hybrid DFT (HSE06) gives BePbSTe [I4̄m2, tetragonal] (remark: doubtful) an electron effective mass of 0.31 electron masses.
GAM gives BiGaS₂ [R3̄m, rhombohedral] an electron effective mass of 0.19 electron masses.
hybrid DFT (HSE06) predicts that ZnPb₂O₃ [P3̄m1, trigonal] has an electron effective mass of 0.28 electron masses.
rMS-RPBEl gives Sr₂TeSe₂ [I4/mmm, tetragonal] an electron effective mass of 0.31 electron masses.